(101)-oriented SnAg surface (I4/m, #87), 8.9 Å film | PBEsol | density of states within about 0.2 eV of the Fermi level: 0.409 states/eV per atom
RuIr3 (R-3m) | BLYP | calculated band gap: 0.0 eV
Ag₃SiTe₄ (I-42m, #121), Se-for-Te substitution, 1 in 16 | r2SCAN | density of states within about 0.4 eV of the Fermi level: 0.492 states/eV per atom
PtIn2 (Fm-3m), Mg substituting for In, 1 in 16 | r2SCAN | substitution energy: -0.3 eV